First-principles data

Q: What does r2SCAN meta-GGA give for Y2Co3Ga (P63/mmc)?
A: The lightness (L*) is 79, the colour parameter a* is 4, the colour coordinate b* is 0.00 and the colour coordinate C* (CIELAB) is 4.

Q: What does r2SCAN meta-GGA give for TmCuS2 (Pnma)?
A: The number of 5d electrons per thulium atom in filled states is 1.9, the number of 3d electrons per copper atom in filled states is 9.7, the occupied Cu 3d band center relative to the valence band maximum is -1.85 eV, the number of 3p electrons per sulfur atom in filled states is 4.8 and the occupied S 3p band center relative to the valence band maximum is -3.33 eV.

Q: What does r2SCAN meta-GGA give for HfCoAl (P-62m)?
A: The slope of ln(magnetic moment) vs. ln(volume) is 2.99 and the inverse volume compressibility is 148 GPa.

Task: estimate the r²SCAN+U result for Ba2Zn2Ga2Cr7Sn2O22 (P-3m1).
Answer: number of 5p electrons per barium atom in filled states 5.9, centroid of the occupied Ba 5p PDOS (E_F = 0) -11.48 eV, number of 3d electrons per zinc atom in filled states 9.9, centroid of the occupied Zn 3d PDOS (E_F = 0) -5.46 eV, number of 4s electrons per gallium atom in filled states 0.5 and centroid of the occupied Ga 4s PDOS (E_F = 0) -6.50 eV

Task: estimate the r2SCAN meta-GGA result for Ba2Au4InGe3 (P-4m2).
Answer: real dielectric function ε_1(633 nm) -3.1 and optical dielectric constant (imaginary part, 633 nm) 14

Q: What does r2SCAN meta-GGA give for SiNCl (Pca21)?
A: The r2SCAN-calculated gap in the absence of spin-orbit effects is 6.11 eV.

Task: estimate the r²SCAN+rVV10 result for FrCaI3 (P63/mmc).
Answer: splitting of the top two valence bands 0.01 eV

Task: estimate the r2SCAN meta-GGA result for CuNi5S8 (F-43m).
Answer: stiffness coefficient c11 150 GPa, stiffness coefficient c12 82.9 GPa and stiffness coefficient c44 49.5 GPa

Task: estimate the r2SCAN meta-GGA result for Cu3O2(AsO4) (Cmc21) (remark: Some of its fitted couplings may be false, so none of these values can be relied on).
Answer: Θ_CW 20 K

Task: estimate the r²SCAN+U result for Rb4LiPu3O12 (I4/m).
Answer: size of the Li NMR quadrupolar coupling C_Q 0.026 MHz and highest nuclear quadrupole resonance frequency of lithium 0.013 MHz

Task: estimate the r²SCAN+rVV10 result for Y2ZnSb (Amm2).
Answer: lightness (L*) 67, colour parameter a* 4, colour coordinate b* -2 and colour coordinate C* (CIELAB) 5

Task: estimate the r²SCAN+U shifted to the HSE06 gap result for MgFeF4 (Cmmm).
Answer: photon energy at which the direct absorption coefficient reaches 1 μm⁻¹ 4.95 eV, calculated energy difference ΔE (absorption onset minus band gap) 1.07 eV, photon energy at which the direct absorption coefficient reaches 10 μm⁻¹ 8.51 eV, absorption coefficient at 589 nm from direct transitions 0.00 per μm and ideal solar cell efficiency for a 0.5 μm thick absorber with direct absorption only 0.0 %

Task: estimate the r2SCAN meta-GGA result for ErMnGe (Pnma).
Answer: largest local spin moment inside an atomic sphere, neglecting 4f moments 3.74 Bohr magnetons and altermagnetic stabilisation energy, min E_other − min E_AM -13 meV per magnetic atom

Task: estimate the r2SCAN meta-GGA result for La2RhSn3 (Cm).
Answer: Drude plasma energy ħΩ_p 2.53 eV, Fermi velocity v_F (rms) 2.90 ×10⁵ m/s, ρλ 24.8 ×10⁻¹⁶ Ω m², smallest intraband plasma frequency 2.23 eV, ħω_p (max) 2.81 eV and ρ × λ (best axis) 21.4 ×10⁻¹⁶ Ω m²

Task: estimate the HSE06 hybrid DFT result for La2IrCuAs2O2 (P-4m2).
Answer: calculated E_g^SOC 0.00 eV

Q: What does r²SCAN+rVV10 give for Ni2PtBi6 (P-31m)?
A: The lightness (L*) is 88, the colour parameter a* is -2, the colour coordinate b* is 1 and the colour coordinate C* (CIELAB) is 2.